DFT results

Crystal & Symmetry & System & Method & Remark & Result \\
\hline
BaAuZn2Ga & I4mm & - & DFT (r2SCAN) & - & volume 22 Å³/atom \\
Rb2TeO4 & I4/mmm & - & LMBJ & - & mean electron effective mass 1.07 m_e \\
Cu4In2Sn & R-3m & pressurized to 6 GPa & TASK & - & computed band gap 0.0 eV \\
SnGeSi2O8 & Pm & lattice parameters set to TiGeSi2O8 values & hybrid DFT (HSE06) & - & computed smallest direct gap 4.910 eV; hole mass (harmonic mean over directions) 1.324 m_e \\
Bi2SbS & R-3m & - & DFT (LDA) & doubtful & density of states within about 0.2 eV of the Fermi level 0.582 states/eV per atom; mean Fermi velocity 8.895 10⁵ m/s \\
Zr3CrAl3Si2 & P-62m & - & SevenNet-l3i5 (machine-learned potential) & - & elastic constant C44 72.74 GPa; Poisson's ratio (Hill average) 0.323; longitudinal speed of sound in a polycrystal 6.202 km/s; transverse speed of sound in a polycrystal 3.171 km/s; elastic Debye temperature 411.6 K \\
LaW2SiGeC & P4mm & lattice parameters set to LaCr2SiGeC values & DFT (r2SCAN) & - & bulk modulus 247 GPa \\
CrTi2HfN4 & Cmmm & - & r2SCAN+rVV10 & doubtful: it includes the strain energy of another functional's geometry & formation energy -1.7 eV/atom \\